Computed values

wurtzite GaN with Sc on 33.3% of the cation sites, (0001) film at -2% biaxial strain, one quasi-random Ga32Sc16N48 cell, uniform polarization reversal through the layered hexagonal structure by r2SCAN meta-GGA -> ½ΔP on switching, c-axis component 126.4 μC/cm2
polar o-phase of Hf0.5Zr0.5O2 (Pca2₁), (111) film at +1% biaxial strain, one quasi-random Hf16Zr16O64 cell, uniform polarization reversal with the polar and spacer layers swapping roles by r2SCAN meta-GGA (remark: not checked against measurements) -> ½ΔP on switching, c-axis component 49.4 μC/cm2
wurtzite Ga0.75Sc0.25N alloyed with Y at 2.08% of the cation sites, stress-free, one quasi-random Ga35Sc12YN48 cell, uniform polarization reversal through the layered hexagonal structure by r2SCAN meta-GGA -> ½ΔP on switching, c-axis component 119.7 μC/cm2
wurtzite ZnO with Mg on 66.7% of the cation sites, (0001) film at +2% biaxial strain, one quasi-random Mg32Zn16O48 cell, uniform polarization reversal through the layered hexagonal structure by DFT (PBEsol) -> ½ΔP on switching, c-axis component 66.9 μC/cm2
wurtzite Al0.75Sc0.25N with Mg on 12.5% of the cation sites and compensating vacancies on 4.17% of the N sites, stress-free, one quasi-random Al30Sc12Mg6N46 cell, uniform polarization reversal through the layered hexagonal structure by DFT (PBEsol) -> ½ΔP on switching, c-axis component 96.4 μC/cm2
w-Ga0.75Sc0.25N with mutually compensating cation and nitrogen vacancies (4.17% and 4.17% of the respective sublattices), stress-free, one quasi-random Ga34Sc12N46 cell, uniform polarization reversal through the layered hexagonal structure by DFT-LDA (remark: includes an atom's hop to another site) -> ½ΔP on switching, c-axis component 123.4 μC/cm2
wurtzite AlN with Y on 8.33% of the cation sites, with the dopants filling whole columns along c, stress-free, Al44Y4N48 cell, uniform polarization reversal through the layered hexagonal structure by DFT-LDA -> ½ΔP on switching, c-axis component 128.5 μC/cm2
wurtzite GaN with B on 16.7% of the cation sites, (0001) film at +1% biaxial strain, one quasi-random Ga40B8N48 cell, uniform polarization reversal through the layered hexagonal structure by DFT-LDA -> ½ΔP on switching, c-axis component 141.9 μC/cm2
wurtzite GaN with B on 12.5% of the cation sites, stress-free, one quasi-random Ga42B6N48 cell, uniform polarization reversal through the layered hexagonal structure by DFT-LDA -> ½ΔP on switching, c-axis component 143.6 μC/cm2
wurtzite-structure ZnO, (0001) film at +1% biaxial strain, uniform polarization reversal through the layered hexagonal structure by DFT-LDA -> ½ΔP on switching, c-axis component 83.7 μC/cm2
GaN (wurtzite), Sc content 41.7% of all cation sites, Sc in alternate (0001) layers only, stress-free, Ga28Sc20N48 cell, uniform polarization reversal through the layered hexagonal structure by DFT (PBEsol) -> ½ΔP on switching, c-axis component 113.3 μC/cm2
wurtzite GaN with 8.33% Zn on the cation sublattice and 8.33% O on the anion sublattice, stress-free, one quasi-random Ga44Zn4N44O4 cell, uniform polarization reversal through the layered hexagonal structure by r2SCAN meta-GGA -> ½ΔP on switching, c-axis component 129.1 μC/cm2
wurtzite-structure GaN, (0001) film at -2% biaxial strain, uniform polarization reversal through the layered hexagonal structure by DFT (PBEsol) -> ½ΔP on switching, c-axis component 141.9 μC/cm2
wurtzite Al0.67Sc0.33N alloyed with B at 16.7% of the cation sites, (0001) film at -1% biaxial strain, one quasi-random Al24Sc16B8N48 cell, uniform polarization reversal through the layered hexagonal structure by r2SCAN meta-GGA -> ½ΔP on switching, c-axis component 108.8 μC/cm2
wurtzite ZnO with Mg on 8.33% of the cation sites, stress-free, one quasi-random Zn44Mg4O48 cell, uniform polarization reversal through the layered hexagonal structure by r2SCAN+rVV10 -> ½ΔP on switching, c-axis component 84.8 μC/cm2, mean anion displacement relative to the cations 1.242 Å, Z* of an anion averaged over its travel -2.00 e
wurtzite GaN alloyed with Y at 16.7% of the cation sites, (0001) film at +1% biaxial strain, one quasi-random Ga40Y8N48 cell, uniform polarization reversal through the layered hexagonal structure by DFT-LDA -> ½ΔP on switching, c-axis component 117.9 μC/cm2
wurtzite Al0.75Sc0.25N alloyed with Ga at 8.33% of the cation sites, (0001) film at -2% biaxial strain, one quasi-random Al32Sc12Ga4N48 cell, uniform polarization reversal through the layered hexagonal structure by r2SCAN+rVV10 -> ½ΔP on switching, c-axis component 129.6 μC/cm2, mean anion displacement relative to the cations 1.221 Å, Z* of an anion averaged over its travel -2.93 e
polar o-phase of ZrO2 (Pca2₁), (111) film at +3% biaxial strain, uniform polarization reversal with the polar and spacer layers swapping roles by r2SCAN+rVV10 (remark: not checked against measurements) -> ½ΔP on switching, c-axis component 42.5 μC/cm2, out-of-plane component of the spontaneous polarization (Ps) 23.9 μC/cm2
wurtzite AlN alloyed with Sc at 33.3% of the cation sites, (0001) film at 0% biaxial strain, one quasi-random Al32Sc16N48 cell, uniform polarization reversal through the layered hexagonal structure by DFT-LDA -> ½ΔP on switching, c-axis component 108.6 μC/cm2
wurtzite ZnO alloyed with Mg at 16.7% of the cation sites, (0001) film at 0% biaxial strain, one quasi-random Zn40Mg8O48 cell, uniform polarization reversal through the layered hexagonal structure by DFT (PBEsol) -> ½ΔP on switching, c-axis component 84.2 μC/cm2
wurtzite GaN alloyed with Sc at 8.33% of the cation sites, (0001) film at +3% biaxial strain, one quasi-random Ga44Sc4N48 cell, uniform polarization reversal through the layered hexagonal structure by DFT-LDA -> ½ΔP on switching, c-axis component 120.6 μC/cm2
wurtzite Al0.75Sc0.25N with Zn on 4.17% of the cation sites and O on 4.17% of the anion sites, stress-free, one quasi-random Al34Sc12Zn2N46O2 cell, uniform polarization reversal through the layered hexagonal structure by r2SCAN meta-GGA -> ½ΔP on switching, c-axis component 116.5 μC/cm2
wurtzite GaN alloyed with Sc at 20.8% of the cation sites, stress-free, one quasi-random Ga38Sc10N48 cell, uniform polarization reversal through the layered hexagonal structure by DFT-LDA -> ½ΔP on switching, c-axis component 126.2 μC/cm2
wurtzite GaN alloyed with Gd at 8.33% of the cation sites, (0001) film at -2% biaxial strain, one quasi-random Ga44Gd4N48 cell, uniform polarization reversal through the layered hexagonal structure by DFT (PBEsol) -> ½ΔP on switching, c-axis component 135.7 μC/cm2
wurtzite-structure GaN with an overall cation-site Sc fraction of 50% and the dopants filling adjacent cation layers along c in turn, stress-free, Ga24Sc24N48 cell, uniform polarization reversal through the layered hexagonal structure by DFT-LDA -> ½ΔP on switching, c-axis component 116.5 μC/cm2
wurtzite AlN with B on 8.33% of the cation sites, (0001) film at -2% biaxial strain, one quasi-random Al44B4N48 cell, uniform polarization reversal through the layered hexagonal structure by DFT (PBEsol) -> ½ΔP on switching, c-axis component 147.6 μC/cm2
wurtzite-structure AlN with an overall cation-site Sc fraction of 16.7% and the dopants filling adjacent cation layers along c in turn, stress-free, Al40Sc8N48 cell, uniform polarization reversal through the layered hexagonal structure by DFT-LDA -> ½ΔP on switching, c-axis component 127.7 μC/cm2
wurtzite AlN alloyed with B at 4.17% of the cation sites, stress-free, one quasi-random Al46B2N48 cell, uniform polarization reversal through the layered hexagonal structure by r2SCAN meta-GGA -> ½ΔP on switching, c-axis component 136.9 μC/cm2
wurtzite AlN alloyed with Y at 41.7% of the cation sites, stress-free, one quasi-random Al28Y20N48 cell, uniform polarization reversal through the layered hexagonal structure by r2SCAN+rVV10 -> ½ΔP on switching, c-axis component 98.3 μC/cm2, mean anion displacement relative to the cations 1.072 Å, Z* of an anion averaged over its travel -3.01 e
wurtzite GaN with Y on 4.17% of the cation sites, stress-free, one quasi-random Ga46Y2N48 cell, uniform polarization reversal through the layered hexagonal structure by r2SCAN meta-GGA -> ½ΔP on switching, c-axis component 130.6 μC/cm2
wurtzite Al0.67Sc0.33N alloyed with Y at 12.5% of the cation sites, stress-free, one quasi-random Al26Sc16Y6N48 cell, uniform polarization reversal through the layered hexagonal structure by DFT-LDA -> ½ΔP on switching, c-axis component 90.5 μC/cm2
wurtzite Al0.67Sc0.33N alloyed with B at 8.33% of the cation sites, (0001) film at 0% biaxial strain, one quasi-random Al28Sc16B4N48 cell, uniform polarization reversal through the layered hexagonal structure by r2SCAN+rVV10 -> ½ΔP on switching, c-axis component 98.1 μC/cm2, mean anion displacement relative to the cations 0.905 Å, Z* of an anion averaged over its travel -3.04 e